Computed values

compound; space group; system; method; remark; result; measured
Hf2WV2C5; R-3m, rhombohedral; -; DFT (PBEsol); -; volume 10.4 Å³/atom; -
PbAuOF; P4/nmm; -; DFT (PBE); -; volume 16.3 Å³/atom; -
ordered Sn0.25Si0.75; P-4m2, tetragonal; -; PBE0@PBE; -; computed band gap 1.26 eV; -
2H β-GaSe; -; pressurized to 0.5 GPa; DFT-LDA; doubtful; mean electron effective mass 0.32 m_e; GaSe (hexagonal, P63/mmc) at ambient pressure: electron mass 1.6 m_e (along c)